DFT results

AlSr3O [Pm-3m] | DFT (LDA) | bulk modulus B: 48 GPa
Cu3Al [P4/mmm] | DFT (LDA) | D(E) averaged from about 0.2 eV below to about 0.2 eV above EF: 0.293 states/eV per atom | Fermi-surface average of vF: 10.21 10⁵ m/s